- FrCrSe2 (R-3m): DFT (PBEsol) formation enthalpy -0.69 eV atom⁻¹
- SrLiP (P63/mmc, hexagonal): PET-MAD-S 1.6 (machine-learned potential) formation enthalpy -1.17 eV atom⁻¹
- InAuZr (P63mc, hexagonal): DFT (LDA) (remark: doubtful: it includes the strain energy of another functional's geometry) formation enthalpy -0.51 eV atom⁻¹
- SnPt2U (P63/mmc, hexagonal): DFT (r2SCAN) (remark: doubtful: it includes the strain energy of another functional's geometry) formation enthalpy -0.65 eV atom⁻¹
- PtTa (Pmma, orthorhombic): DFT (PBEsol) formation enthalpy -0.65 eV atom⁻¹
- ordered InTe0.5S0.5 (R3m, rhombohedral), isolated sheet, 1L: r²SCAN+D3(BJ) formation enthalpy -0.50 eV atom⁻¹
- Tl3AsSe3 (R3m): DFT (r2SCAN) formation enthalpy -0.38 eV atom⁻¹
- Fe2Ba3O8 (R-3m, rhombohedral): DFT (r2SCAN) formation enthalpy -2.20 eV atom⁻¹